Simulation summary

GeSi3 [Pmmn, no. 59], point defect V_Si[0] (next to 2 Ge and 2 Si), periodic cell with 32 atoms; HSE06 hybrid DFT; calculated gap between filled and empty levels 0.000 eV
MgYAl4 [Immm], (100) surface, 8.9 Å film; r2SCAN meta-GGA; density of states within about 0.2 eV of the Fermi level 0.515 states/eV per atom